Calculations on CsRbSnBr₆ [#216] with MACE-MPA-0+D3(BJ) (machine-learned potential) yield a formation energy of -1.6 eV/atom.
Calculations on Ca4FeNi2C5 [C2/m] with PET-OMat-S (machine-learned potential) (remark: not the ground state) yield a formation energy of -0.2 eV/atom.
With SevenNet-0 (machine-learned potential), we obtain for Sr2MgSb2 [Cmc21] a formation energy of -0.9 eV/atom.
With DFT (PBEsol), we obtain for LiYS₂ [#141] a formation energy of -1.9 eV/atom.
With DFT (PBEsol), we obtain for Zr3Sb4 [I4/mmm] a formation energy of -0.6 eV/atom.
Calculations on BaSrUCoO₆ [#216] with DFT (r2SCAN) yield a formation energy of -2.9 eV/atom.
With DFT-LDA, we obtain for SrAgCrTe₃ [#11] (remark: doubtful: it includes the strain energy of another functional's geometry) a formation energy of -0.6 eV/atom.
With SCAN, we obtain for SnCd3S4 [I-42m] (remark: doubtful: it includes the strain energy of another functional's geometry) a formation energy of -0.6 eV/atom.
Calculations on a 2D slab of TaNi₂S₃ [#11] (1L) with r2SCAN+D3(BJ) yield a formation energy of -0.7 eV/atom.
Calculations on ZnGaNO [#26] with DFT (PBEsol) yield a formation energy of -1.0 eV/atom.
Calculations on Zr₃Ti₄As₄ [#71] with BEEF-vdW (remark: doubtful: it includes the strain energy of another functional's geometry) yield a formation energy of -0.9 eV/atom.
With DFT (r2SCAN), we obtain for InAl3As3Sb [P3m1] a formation energy of -0.4 eV/atom.
Calculations on K₂CdSnS₄ [#82] with DFT (r2SCAN) yield a formation energy of -1.0 eV/atom.
Calculations on MnP-type RhAs with TM (remark: doubtful: it includes the strain energy of another functional's geometry) yield a formation energy of -0.5 eV/atom.
With rev-vdW-DF2, we obtain for W2VSe6 [Cm] a formation energy of -0.6 eV/atom.
With DFT (r2SCAN), we obtain for BeZn3TeS3 [R3m] a formation energy of -0.9 eV/atom.
With PET-OMat-S (machine-learned potential), we obtain for MnFe₃Ni₆ [#11] a formation energy of -0.1 eV/atom.
Calculations on V3Ru [Cmcm] with DFT-LDA (remark: doubtful: it includes the strain energy of another functional's geometry) yield a formation energy of -0.3 eV/atom.
Calculations on Ba2Ca7 [P-31m] with hybrid DFT (HSE06) (remark: doubtful: it includes the strain energy of another functional's geometry) yield a formation energy of 0.0 eV/atom.
With DFT-LDA, we obtain for SrPdSi3 [I4mm] (remark: doubtful: it includes the strain energy of another functional's geometry) a formation energy of -0.6 eV/atom.
With SevenNet-0 (machine-learned potential), we obtain for Ba₃PbMg₂F₁₂ [#38] a formation energy of -3.5 eV/atom.
Calculations on La₃PAs₂ [#71] with PET-MAD-S 1.6 (machine-learned potential) yield a formation energy of -1.8 eV/atom.
With MACE-MPA-0+D3(BJ) (machine-learned potential), we obtain for Te4O9 [R-3] a formation energy of -1.2 eV/atom.
With rVV10, we obtain for HfZr₃Ti₂S₄Se₈ [#1] a formation energy of -1.4 eV/atom.
Calculations on CaY2O4 [Cmcm] with MACE-MPA-0 (machine-learned potential) yield a formation energy of -3.5 eV/atom.
With DFT (r2SCAN), we obtain for Cu₃Ge [#194] a formation energy of 0.0 eV/atom.
With DFT (PBEsol), we obtain for Ba₄C₄BrCl [#5] a formation energy of -0.8 eV/atom.
With DFT (PBEsol), we obtain for Au₄In₃Sb [#8] a formation energy of -0.2 eV/atom.
Calculations on LiNaPb₂Br₆ [#146] with DFT (PBEsol) yield a formation energy of -1.3 eV/atom.
Calculations on HfV₃N₄ [#221] with RPA@PBEsol (remark: doubtful: it includes the strain energy of another functional's geometry) yield a formation energy of -1.1 eV/atom.
With hybrid DFT (HSE06), we obtain for VMoNi14 [Imm2] a formation energy of 0.2 eV/atom.
Calculations on UPt₂Sn [#194] with OFR2 (remark: doubtful: it includes the strain energy of another functional's geometry) yield a formation energy of -0.6 eV/atom.